First-principles data

Q: What does r2SCAN+rVV10 give for Cr2ReMoO12 (Pm) (remark: doubtful: it includes the strain energy of another functional's geometry)?
A: The energy of mixing from CrMoO6 and CrReO6 in the P21/m structure is 1.889 meV/atom.